the gas-phase dissociative ionization e⁻ + SiH2ClI → SiHClI + H⁺ + 2 e⁻; CCSD(T)//ωB97X-D3(BJ) (remark: not checked against measurements); thermodynamic energy threshold E_thr at 0 K 17.40 eV
α-cristobalite SiO2(101) with 4.9 single silanols per nm², band of the C-C stretch of CH3 bonded to C (mixed with the N-C stretch of CH3 bonded to N; 2 modes per cell) at the reacting site after the step O-H* + Hf(NEtMe)4 → O-Hf(NEtMe)3* + HNEtMe, 1.6 nm² cell; r2SCAN+rVV10 (remark: such values missed their lab check in r2SCAN+rVV10; the product may have lower forms); intensity-weighted band center in the harmonic approximation 1028 1/cm
gaseous RuS3, name: ruthenium trisulfide; binary-encounter-Bethe (BEB) theory on Hartree-Fock orbitals with an ωB97M-V threshold (remark: not checked against measurements; Hartree-Fock's electronic state may differ from DFT's); peak electron-impact total ionization cross section (TICS) 14.7 Å²; electron energy E_max at peak ionization cross section 66 eV
amorphous In2O3, O atom (bonded to 4 In; 2.79 Å from the defect) at an O vacancy holding two H (charge 0; as two H on metals; the missing O was bonded to 4 In; nearest metals In at 2.1 Å, In at 2.4 Å, In at 2.7 Å, In at 2.8 Å and In at 3.5 Å); LAK on r2SCAN geometries (remark: such values missed their lab check; a learned potential made the glass; includes a lasting rearrangement of the glass; the sign means little, as η is near 1); ¹⁷O quadrupolar coupling constant C_Q -2.43 MHz
gas-phase dissociative ionization e⁻ + IrCp(CO)(NMe3) → Ir(CO)(NMe3) + Cp⁺ + 2 e⁻; ωB97M-V//ωB97X-D3(BJ) (remark: not checked against measurements); thermodynamic energy threshold E_thr at 0 K 11.34 eV
bare Mo(110) surface, bis(tert-butylimido)bis(dimethylamido)molybdenum adsorbed on a full inhibitor layer of acetic acid (bound by AcOH → C2H3O* + O* + ½ H2; 3.9 per nm²), 1.54 nm² periodic slab model; transition-state theory on r2SCAN+rVV10 (remark: not checked against measurements; with estimated vibrations); activation energy for molecular desorption from the Arrhenius equation at 250 °C 0.91 eV; lg(A/s⁻¹) for desorption of the undissociated molecule, T = 250 °C 19.7; log10 of the rate constant for non-dissociative desorption in s⁻¹ at 150 °C 8.9; log10 of the rate constant for non-dissociative desorption in s⁻¹ at 250 °C 11.0; log10 of the rate constant for non-dissociative desorption in s⁻¹ at 350 °C 12.4
amorphous indium gallium zinc oxide with an atomic ratio of In:Ga:Zn = 1:3:2, O atom (bonded to 2 Ga and 1 Zn; 3.19 Å from the defect) at interstitial H (charge -1; as a hydroxyl; nearest metals Zn at 2.4 Å, In at 2.7 Å, Ga at 2.7 Å, Zn at 2.7 Å and In at 2.8 Å); r2SCAN (remark: not checked against measurements; a learned potential made the glass; metals trap two of the electrons, and in HSE06 such forms are almost never as stable as charge +1; includes a lasting rearrangement of the glass; without the cell's charged background, about 0.2 eV higher per unit of positive charge; with the core hole its sign may differ); O 1s XPS binding energy shift (initial-state approximation) referenced to the mean of all O sites in the defect-free film -0.40 eV; ΔEB(O 1s, initial state) with respect to the same site in the defect-free cell -0.13 eV
CrBr⁺ + O + 2e⁻ channel in electron ionization of gaseous CrOBr; r2SCAN-D4//ωB97X-D3(BJ) (remark: not checked against measurements; an electronic state is unsure); thermodynamic energy threshold E_thr at 0 K 13.45 eV
amorphous indium gallium zinc oxide with an atomic ratio of In:Ga:Zn = 3:1:2, O atom (bonded to 2 In and 1 Zn at 1.88 to 2.10 Å), quenched structure 2, no defects; r2SCAN with semicore states (remark: such values missed their lab check; a learned potential made the glass); ¹⁷O quadrupolar coupling constant C_Q 4.95 MHz
amorphous indium gallium zinc oxide with an atomic ratio of In:Ga:Zn = 1:1:2, O atom (bonded to 1 In, 1 Ga and 2 Zn; 2.96 Å from the defect) at an O vacancy holding one H (charge +1; as H on metal; the missing O was bonded to 1 Ga and 2 Zn; nearest metals Zn at 1.7 Å, Zn at 1.8 Å, Ga at 2.6 Å, Zn at 3.1 Å and Ga at 3.2 Å); r2SCAN (remark: such values missed their lab check; a learned potential made the glass); ¹⁷O quadrupolar coupling constant C_Q 3.13 MHz; electric-field-gradient (EFG) asymmetry η 0.73
hydroxylated wurtzite ZnO(0001), with 5.6 bridging OH per nm², tetrakis(dimethylamido)hafnium adsorbed, 1.08 nm² cell; transition-state theory on rev-vdW-DF2//r2SCAN+rVV10 (remark: not checked against measurements; includes a rearrangement of the surface; the polar slab has an unscreened field); activation energy for molecular desorption from the Arrhenius equation at 250 °C 2.73 eV; log10 of the rate constant for non-dissociative desorption in s⁻¹ at 150 °C -8.8; log10 of the rate constant for non-dissociative desorption in s⁻¹ at 250 °C -2.5; log10 of the rate constant for non-dissociative desorption in s⁻¹ at 350 °C 1.7; log10 of the rate constant for non-dissociative desorption in s⁻¹ at 450 °C 4.7
cyclo-C(CH2CH3)(SiH3)CHCHCHCH_ads at the Ni/Si-terminated NiSi(111) surface; optB88-vdW//rev-vdW-DF2 (remark: the same calculation in rev-vdW-DF2 missed its lab check; some starts fell apart, so it may be short-lived); binding energy to the surface (negative if bound) -1.71 eV; formation energy relative to CH4(g), SiH4(g) and H2(g) 5.47 eV
acetic acid adsorbed on bare β-Si3N4(0001), molecular adsorption, coverage 0.67 nm⁻²; r2SCAN+rVV10 (remark: the surface is metastable, as it has a lower form; at best metastable, as a reacted form is lower in r2SCAN+rVV10); Bader charge on the adsorbate (net, positive for electron loss) -0.42 e; E_vac(after adsorption) − E_vac(before adsorption) -0.09 eV
monoclinic (P21/c) Hf0.5Zr0.5O2 with Y on 6.25% of the cation sites and compensating vacancies on 1.56% of the O sites, clamped to the polar phase's (001) plane at +2% biaxial strain, in its own lowest orientation, one quasi-random Hf15Zr15Y2O63 cell; r2SCAN+rVV10; average transverse effective charge Z*T of Y 3.91 e; average transverse effective charge Z*T of Hf 5.14 e; average transverse effective charge Z*T of Zr 5.22 e; average transverse effective charge Z*T of O -2.59 e
wurtzite aluminum nitride, Li at the Al position complexed with the H interstitial, ground-state structure at each charge state q; r2SCAN (remark: the spin is unsure; not checked against measurements); trace of the relaxation volume tensor for q = +1, EF at the VBM 6.6 Å^3; relaxation volume for q = +1, EF at the CBM 13.3 Å^3; change in formation energy per unit tensile biaxial strain in the (001) plane for charge state +1 with the Fermi level at the valence band maximum -3 meV/%; rate of change of the formation energy with uniaxial-stress tensile strain along [100], q = +1, Fermi energy at the valence band edge, lowest value over orientations -7 meV/%; strain coefficient of the formation energy (tension positive) for uniaxial loading along [100] with free lateral relaxation, most positive over orientations, charge +1, Fermi level at EV 2 meV/%
appearance of F⁺ from gaseous CF2Br under electron impact (co-products: CFBr + 2 e⁻); CCSD(T)//ωB97X-D3(BJ) (remark: not checked against measurements); thermodynamic energy threshold E_thr at 0 K 21.26 eV